Calculated properties

rhombohedral Li8HfO6 [R-3], +3.6% (0001) biaxial strain, out-of-plane dimension fixed / r2SCAN / directionally averaged hole effective mass (harmonic mean) 1.327 m0
ZnSiO3 [Cm], -1% biaxial strain in the (001) plane / PBE+D4 (remark: doubtful) / directionally averaged hole effective mass (harmonic mean) 1.460 m0
rhombohedral ordered In0.5Ga0.5AlO3 [R3], biaxial ε∥ = +2%, (0001) plane / PBE (remark: doubtful) / directionally averaged hole effective mass (harmonic mean) 2.829 m0
BAs [F-43m], on the lattice of BP / PBEsol / directionally averaged hole effective mass (harmonic mean) 0.229 m0
BiOI [Pnma] / r²SCAN+D3(BJ) / directionally averaged hole effective mass (harmonic mean) 0.793 m0
K2ReCl3Br3 [R3m] / PBEsol / directionally averaged hole effective mass (harmonic mean) 1.905 m0 / maximum local spin moment 2.324 μ_B
tetragonal HfZr2SnO8 [P-4m2] / PBE / directionally averaged hole effective mass (harmonic mean) 1.397 m0
Al5PAs4 [R3m], -1% biaxial strain in the (0001) plane / vdW-DF-cx / directionally averaged hole effective mass (harmonic mean) 0.275 m0 / total energy per atom referenced to zero strain 2.354 meV atom⁻¹ / avg. in-plane stress (+ = tension) -1.677 GPa
paraelectric LiNbO3 [R-3c], at 3 GPa / LDA (remark: doubtful) / directionally averaged hole effective mass (harmonic mean) 1.721 m0
tetragonal WO3 [P4/ncc] / PBEsol (remark: doubtful) / directionally averaged hole effective mass (harmonic mean) 1.782 m0
β-lithium metatitanate, +2% (100) biaxial strain, out-of-plane dimension fixed / PBE (remark: doubtful) / directionally averaged hole effective mass (harmonic mean) 1.226 m0
tetragonal MgSnO2 [P4mm], at p = 2 GPa / PBEsol+D3 / directionally averaged hole effective mass (harmonic mean) 0.856 m0
cubic lithium chloride (LiCl) [Fm-3m], at p = 3 GPa / rev-vdW-DF2 / directionally averaged hole effective mass (harmonic mean) 1.236 m0
Na2Cd3Te4 [P-43m] / LDA / directionally averaged hole effective mass (harmonic mean) 0.232 m0 / Voigt–Reuss–Hill shear modulus 8.86 GPa / VRH-averaged elastic modulus E 24.42 GPa / elastic constant C11 45.53 GPa / elastic constant C12 27.49 GPa
PbSrZr2O6 [P4/mmm] / SCAN (remark: doubtful) / directionally averaged hole effective mass (harmonic mean) 1.509 m0
rhombohedral ordered PbHf0.5Ti0.5O3 [R3m], +1.5% (11-20) biaxial strain, out-of-plane dimension fixed / GLLB-SC / directionally averaged hole effective mass (harmonic mean) 0.770 m0
monoclinic ordered Mg0.5Zn0.5WO4 [P2], biaxial ε∥ = +2%, (001) plane / PBE / directionally averaged hole effective mass (harmonic mean) 2.501 m0 / total energy per atom referenced to zero strain 5.246 meV atom⁻¹ / avg. in-plane stress (+ = tension) 3.716 GPa
monoclinic GaB3N4 [C2/m] / rev-vdW-DF2 / directionally averaged hole effective mass (harmonic mean) 0.810 m0
orthorhombic ordered AlP0.25As0.5Sb0.25 [Pmm2], biaxial ε∥ = +2%, (001) plane / PBEsol (remark: doubtful) / directionally averaged hole effective mass (harmonic mean) 0.382 m0
Mg2Zn2S3Se [P3m1] / revPBE / directionally averaged hole effective mass (harmonic mean) 0.446 m0
rhombohedral BiAlO3 [R3m], biaxial ε∥ = +1.5%, (0001) plane / PBEsol / directionally averaged hole effective mass (harmonic mean) 1.392 m0 / total energy per atom referenced to zero strain 5.411 meV atom⁻¹ / avg. in-plane stress (+ = tension) 5.221 GPa
tetragonal ordered PbZr0.5Ti0.5O3 [P4mm], under uniaxial strain of +1.5% in the [100] direction / PBE (remark: doubtful) / directionally averaged hole effective mass (harmonic mean) 0.564 m0
cubic tin disulfide (SnS2) [Fd-3m], +1.6% [111] uniaxial strain, lateral dimensions fixed / PBE / directionally averaged hole effective mass (harmonic mean) 0.842 m0
monoclinic InAl2N3 [Cc], biaxial ε∥ = -0.75%, (010) plane / PBEsol / directionally averaged hole effective mass (harmonic mean) 0.726 m0 / total energy per atom referenced to zero strain 1.457 meV atom⁻¹ / avg. in-plane stress (+ = tension) -2.491 GPa
HfSSe [C2/m], +1.2% shear strain between [010] and [100] / rev-vdW-DF2 / directionally averaged hole effective mass (harmonic mean) 0.265 m0 / total energy per atom referenced to zero strain 0.180 meV atom⁻¹ / shear stress component 0.200 GPa
orthorhombic Zr3SiO8 [Immm], in the unit cell of Sn3SiO8 / revPBE / directionally averaged hole effective mass (harmonic mean) 1.787 m0
hexagonal ordered Hg0.5Zn0.5S [P6_3mc], [1-100], [0001] shear strain component = +6.75% / r2SCAN / directionally averaged hole effective mass (harmonic mean) 0.290 m0 / total energy per atom referenced to zero strain 6.497 meV atom⁻¹ / shear stress component 1.364 GPa
triclinic ordered InSe0.25S0.75 [P1], biaxial ε∥ = -0.75%, (001) plane / r²SCAN+D4 / directionally averaged hole effective mass (harmonic mean) 0.371 m0
monoclinic ordered GeS0.5Se0.25Te0.25 [Pm], biaxial ε∥ = +1%, (001) plane / LDA / directionally averaged hole effective mass (harmonic mean) 0.451 m0 / total energy per atom referenced to zero strain 1.071 meV atom⁻¹ / avg. in-plane stress (+ = tension) 0.920 GPa
LT-TiPtGe, biaxial ε∥ = +0.8%, (001) plane / GLLB-SC / directionally averaged hole effective mass (harmonic mean) 0.616 m0
rhombohedral InScO3 [R3c] / PBE / directionally averaged hole effective mass (harmonic mean) 1.829 m0
trigonal W2MoO9 [P-3m1], under uniaxial strain of +1.6% in the [0001] direction / PBEsol (remark: doubtful: the gap is so narrow that the bands may be inverted) / directionally averaged hole effective mass (harmonic mean) 1.687 m0